PtAl₃ in Pnma / r2SCAN meta-GGA / mass per unit volume 7.04 g/cm3 / E_compound − E_competing phases 35 meV atom⁻¹ / crystal binding energy relative to isolated atoms 4.81 eV per atom / DOS at the Fermi level 0.25 per eV per atom
BaGa₂As₂ in P2₁/c / r²SCAN+rVV10 / mass per unit volume 5.56 g/cm3 / E_compound − E_competing phases -30 meV atom⁻¹ / crystal binding energy relative to isolated atoms 3.70 eV per atom [observed: BaGa2As2 (phase not stated): density 5.53 g/cm³ (200 K, calculated from X-ray cell)]
Na₂HgSe₄ in I-42d / r2SCAN meta-GGA / mass per unit volume 5.11 g/cm3 / crystal binding energy relative to isolated atoms 2.40 eV per atom
RbAg3Se2 in C2/m / GGA-PBE / mass per unit volume 6.06 g/cm3 / E_compound − E_competing phases 26 meV atom⁻¹ / crystal binding energy relative to isolated atoms 2.69 eV per atom / DOS at the Fermi level 0.01 per eV per atom
lead fluorosilicate (PbSiF₆) in R3 / GGA-PBE / mass per unit volume 4.57 g/cm3 / crystal binding energy relative to isolated atoms 4.67 eV per atom
BeMnAl₂O₆ in P-1 / r2SCAN meta-GGA / mass per unit volume 4.19 g/cm3 / E_compound − E_competing phases 51 meV atom⁻¹ / crystal binding energy relative to isolated atoms 5.94 eV per atom
LiAlSeBr2 in Cc / r2SCAN meta-GGA / mass per unit volume 3.28 g/cm3 / crystal binding energy relative to isolated atoms 3.44 eV per atom
cesium auride (CsAu) in P6₃/mmc / GGA-PBE / mass per unit volume 5.35 g/cm3 / E_compound − E_competing phases 28 meV atom⁻¹ / crystal binding energy relative to isolated atoms 2.17 eV per atom [observed: CsAu (CsCl type, Pm-3m): density 7.065 g/cm³]